r2SCAN+rVV10 gives KCuTeBr6 [C2, no. 5] an energy of formation of -0.7 eV/atom.
r2SCAN+U gives YNiNpO6 [P-31c] an energy of formation of -2.6 eV/atom.